PBEsol+SOC predicts that CuNi2Co [P4/mmm] has a net magnetic moment of 0.72 μB/atom.
EAM (force field) predicts that Co5Pt [Cmmm] (remark: without LO-TO splitting) has a highest zone-center phonon frequency of 295 cm-1.